Simulation summary

Formula	Case	Functional	Remark	Result
InP (F-43m) at a substitutional Cd doping level of 7.3×10²⁰ cm⁻³ (In-site dopant fraction x = 3.7%)	periodic dopants (q = 0), undoped r2SCAN+rVV10 cell	r2SCAN	not checked against measurements	mean Δa/a0 (free cell) -0.035 %; linear lattice dilation per unit dopant density -0.48 Å³; theoretical band gap change due to dopant-induced lattice strain alone 0.006 eV
substitutional Ge_(1−x)Tl_x (Fd-3m, x = 3.12%, [Tl] = 1.4×10²¹ cm⁻³)	periodic charge-neutral doping, pristine r2SCAN lattice constants	r2SCAN	-	mean Δa/a0 (free cell) 0.588 %; linear lattice dilation per unit dopant density 4.30 Å³
zinc-blende SiC (3C, F-43m) with 6.25% As substitution on the Si sublattice (3.0×10²¹ dopants/cm³)	periodic charge-neutral doping, pristine r2SCAN lattice constants	r2SCAN	not checked against measurements	mean Δa/a0 (free cell) 0.209 %; linear lattice dilation per unit dopant density 0.69 Å³; theoretical band gap change due to dopant-induced lattice strain alone 0.004 eV
P63mc 4H-SiC with 2.78% Bi occupancy of the C sublattice (1.3×10²¹ cm⁻³)	periodic array of neutral dopants, site beside 4 Si (hexagonal), at the undoped r2SCAN lattice, site symmetry 3m	r2SCAN	not checked against measurements; another form is close in energy, and other methods may prefer it	mean Δa/a0 (free cell) 1.139 %; stress-free strain along c 1.185 %; in-plane lattice strain (⊥ c) on relaxing the cell 1.115 %; linear lattice dilation per unit dopant density 8.47 Å³; theoretical band gap change due to dopant-induced lattice strain alone -0.001 eV